First-principles data

Formula & Symmetry & System & Method & Remark & Result \\
\hline
SbSe$_{2}$ & C2/m & - & HSE06+D3 & - & effective mass of electrons 0.24 m₀ \\
LaCo$_{2}$AsN & Cmcm & (100)-oriented surface, 5.6 Å thick & HSE06 hybrid DFT & doubtful: it includes the strain energy of another functional's geometry & specific surface energy 1.4 J/m^2 \\
BaSr$_{2}$Pd & Cmcm & (001)-oriented surface, 5.2 Å thick & r2SCAN meta-GGA & - & theoretical energy gap 0.0 eV \\
MoVS$_{3}$Se & Pm & - & HISS & - & theoretical energy gap 0.0 eV \\
ordered Cd$_{0.5}$Hg$_{0.5}$S & P-4m2 & (100)-oriented surface, 6.2 Å thick & HSE06 hybrid DFT & - & ionization potential 6.2 eV \\
NiAg$_{2}$Al$_{5}$ & R3m & (11-20)-oriented surface, 4.3 Å thick & DFT (PBEsol) & - & slab thickness d between the centres of the outermost atoms 2.920 Å; shortest interatomic distance 2.233 Å \\
HfSn$_{2}$GeO$_{8}$ & Cmmm & - & HSE06 hybrid DFT & - & theoretical largest gap near E$_{F}$ 3.659 eV; theoretical energy of the lowest unoccupied state relative to the highest occupied state 3.659 eV \\
Hf$_{7}$C$_{3}$ & R-3m & point defect Nb$_{Hf}$ (site 2 of 4), 1/28 substitution & r2SCAN meta-GGA & - & substitution energy 0.5 eV \\
SrCa$_{3}$Pd$_{4}$P$_{4}$ & Pmm2 & - & DFT (PBEsol) & - & N(E) within ~0.4 eV of E$_{F}$ 0.414 states/eV per atom; maximum phonon frequency at Γ (simulation cell) 347.6 cm⁻¹; Voigt-Reuss-Hill Poisson ratio ν$_{VRH}$ 0.323; aggregate compressional wave velocity V$_{P}$ 5.011 km/s; transverse sound velocity v$_{t}$ of the polycrystalline aggregate 2.562 km/s; Debye temperature from elastic constants 315.3 K \\
SrPd$_{2}$InSn & P4/nmm & - & r2SCAN meta-GGA & - & lowest Γ-point phonon frequency excluding acoustic modes (imaginary reported as negative) 16.46 cm⁻¹ \\
CaNi$_{4}$Ge$_{6}$ & I-42m & (100)-oriented surface, 9.4 Å thick & r2SCAN+SOC & - & N(E) within ~0.2 eV of E$_{F}$ 0.514 states/eV per atom \\
InGa$_{5}$As$_{4}$Sb$_{2}$ & Pmm2 & point defect Zn$_{Ga}$ (site 3 of 5), 1/10 substitution & r2SCAN meta-GGA & - & substitution energy 0.4 eV \\
PbCdSTe & R3m & (11-20)-oriented surface, 8.4 Å thick & r2SCAN meta-GGA & - & mean nearest-neighbor separation 2.656 Å; slab thickness d between the centres of the outermost atoms 7.668 Å; shortest interatomic distance 2.542 Å \\
MnPt$_{4}$Pd$_{3}$ & I4/mmm & - & PET-OMat-S (machine-learned potential) & - & volume 15 Å³ per atom \\
NiAlGe & F-43m & point defect Zn$_{Ni}$, 1/8 substitution & vdW-DF-cx & doubtful: it includes the strain energy of another functional's geometry & substitution energy 1.5 eV \\
Sn$_{4}$Se$_{3}$STe$_{4}$ & Cm & - & r2SCAN meta-GGA & doubtful: it includes the strain energy of another functional's geometry & formation enthalpy -0.3 eV per atom \\
Pd$_{6}$NiAu$_{2}$Sn$_{6}$ & P3m1 & - & PBEsol+DMFT & - & max. long-lived d moment (PM state) 0.120 Bohr magnetons; max. d-shell μ$_{inst}$ 0.993 Bohr magnetons \\
Al$_{5}$Ge & Cmmm & neutral point defect Ge$_{Al}$ (site 1 of 3), 36-atom supercell, Al-rich conditions & r2SCAN meta-GGA & - & ΔE$_{f}$ -0.1 eV \\
In$_{4}$GaAs$_{4}$N & I4/m & - & r2SCAN meta-GGA & - & volume 20 Å³ per atom \\
Au$_{2}$Ag & Pnma & (100)-oriented surface, 5.8 Å thick & DFT (PBEsol) & - & specific surface energy 1.2 J/m^2 \\
Ta$_{3}$WMo$_{2}$ & - & slab model of the (100) surface, film thickness ~9 Å, plane indexed on the ordered lattice, Nb replacing the outermost Mo atoms & DFT (PBEsol) & doubtful & N(E) within ~0.2 eV of E$_{F}$ 0.935 states/eV per atom \\
MgRh$_{3}$In$_{2}$ & P4/mmm & (110)-oriented surface, 4.5 Å thick & TM & doubtful: it includes the strain energy of another functional's geometry & specific surface energy 1.8 J/m^2 \\
AlBNP & R3m & - & DD-PBE0 & - & theoretical largest gap near E$_{F}$ 1.635 eV; theoretical energy of the lowest unoccupied state relative to the highest occupied state 1.635 eV \\
V$_{2}$PdCu & P4/mmm & - & r2SCAN+SOC & - & N(E) within ~0.4 eV of E$_{F}$ 0.946 states/eV per atom \\